Q: What does r²SCAN+rVV10 give for the etch step HBr(g) → Br (on 1 Hf) + H (on 1 O) (HBr splitting its H-Br bond, starting over Hf and O) on clean monoclinic HfO2(-111) surface (in-plane supercell area: 1.31 nm2)?
A: The reaction ZPE change, ΔZPE_rxn (product minus separated reactants) is 0.15 eV.